## WPt2Ni2(001) surface in C2/m, 8.6 Å film
r²SCAN results
mean distance to the nearest neighbour: 2.559 Å
distance between the film's outermost nuclei: 7.487 Å
shortest distance between two atoms: 2.552 Å